Simulation summary

Task: estimate the MACE-MPA-0 (machine-learned potential) result for La$_8$P$_4$Se$_2$S (C2/m) (ε_[010] = -0.8%, uniaxial).
Answer: V/N 28.8 Å3/atom

Task: estimate the HSE12 result for Li$_5$PSe (P4/mmm).
Answer: V/N 14.9 Å3/atom

Task: estimate the rev-vdW-DF2 result for TaMo$_3$Se$_8$ (P$\bar{6}$m2) (-0.8% (0001) biaxial strain).
Answer: V/N 20.6 Å3/atom

Task: estimate the r2SCAN result for ordered Ta$_{0.25}$Nb$_{0.75}$W$_{0.5}$Mo$_{1.5}$ (Immm) (at a pressure of 12 GPa).
Answer: V/N 15.7 Å3/atom

Task: estimate the SG4 result for Pb$_3$Nb$_2$O$_8$ (R$\bar{3}$m).
Answer: V/N 15.9 Å3/atom

Task: estimate the GAM result for Cd4Hg2SSeTe4 (C222, orthorhombic) (+0.5% biaxial strain in the (001) plane).
Answer: V/N 35.6 Å3/atom

Q: What does SevenNet-l3i5 (machine-learned potential) give for LaSb$_2$ (Cmmm)?
A: The V/N is 29.7 Å3/atom.

Q: What does PBEsol give for CsBaTeF (P4/nmm)?
A: The V/N is 32.8 Å3/atom.

Q: What does PBEsol give for In5P2Bi2Sb (C2) (-1.5% biaxial strain in the (001) plane)?
A: The V/N is 30.9 Å3/atom.

Q: What does r2SCAN give for TiMo$_4$ (C2/m) (+2% (010) biaxial strain)?
A: The V/N is 16.0 Å3/atom.

Q: What does r²SCAN+D3(BJ) give for ordered WTe$_{1.75}$S$_{0.25}$ (Pm)?
A: The V/N is 25.1 Å3/atom.

Q: What does r2SCAN give for NaPdAu$_3$C$_6$N$_6$ (P312) (at a pressure of 12 GPa)?
A: The V/N is 13.2 Å3/atom.